Within r2SCAN+rVV10, a single Si adatom on Si(100)-(2×1), with one Cl on each dimer atom (remark: a lower site may have been missed; relaxed in another spin state, of nearly the same energy) is found to have a shortest adatom–Si bond length at the saddle point of the hop with the lowest activation energy of 2.39 Å, an adatom height at the transition state of the easiest hop, relative to the clean surface's outermost atom of -1.84 Å, a Bader charge in the transition state (TS) of the easiest hop of 0.14 e and an absolute value of the Hirshfeld-projected spin moment on the adatom, easiest-hop TS of 0.62 Bohr magnetons.
a single F adatom on bare CoSi2(111), ending in a Si-Co-Si trilayer was studied in r2SCAN+rVV10, where its nearest-neighbor Si distance at the lowest-energy site equals 1.61 Å, its adatom height at the lowest-energy site, relative to the outermost atom of the clean surface equals 1.53 Å, its q_Bader at the most stable adsorption site equals -0.87 e and its absolute value of the Hirshfeld-projected spin moment on the adatom, most stable site equals 0.00 Bohr magnetons.